Calculations on Au2HgSiSTe3 (space group Cm) with sX-LDA yield a calculated VBM–CBM gap of 0.6 eV.
Calculations on a (100) film of BaGaAlTe4 (about 8 Å thick (on the ordered crystal's own axes)) with r2SCAN meta-GGA yield a VBM depth below vacuum of 5.7 eV.
With GGA-PBEsol, we obtain for Cd6Te4SSe (space group Cm) an effective mass of electrons of 0.06 m_e.
With HSE06 hybrid DFT, we obtain for MgScPd4Ga2 (space group R-3m) (remark: doubtful: it includes the strain energy of another functional's geometry) an enthalpy of formation of -1.0 eV per atom.
With SOGGA, we obtain for Sc4PTeS2 (space group Imma) a calculated VBM–CBM gap of 0.0 eV.
Calculations on a CuCd2GaS4(010) slab (space group Cm) (9.7 Å film) with GGA-PBEsol yield a calculated direct band gap of 0.854 eV.
Calculations on TaNb5P6 (space group C2) with r2SCAN meta-GGA yield a cell parameter a of 4.717 Å, a cell parameter along the b axis of 11.45 Å and a c-axis lattice parameter of 7.457 Å.
Calculations on a substitutional In impurity at the Cd site (InCd) (site 2 of 5) in Cd5ZnS3Te3 (space group Cm) (1 in 15) with DFT-LDA (remark: doubtful) yield a ΔE_sub of 0.7 eV.